Calculated properties

r2SCAN+rVV10 gives single-layer NbOI2-type NbOClBr in which Cl and Br occupy alternate bridge sites and each short metal pair straddles a bridging Cl (uniform polarization reversal at fixed lattice, at the transition state) (remark: not checked against measurements) a shortest Nb-O distance (Nb with 6 neighbors) of 1.82 Å, a longest Nb-O distance (Nb with 6 neighbors) of 2.05 Å, a shortest Nb-Cl distance (Nb with 6 neighbors) of 2.44 Å, a longest Nb-Cl distance (Nb with 6 neighbors) of 2.45 Å and a Nb-Br distance (Nb with 6 neighbors) of 2.67 Å.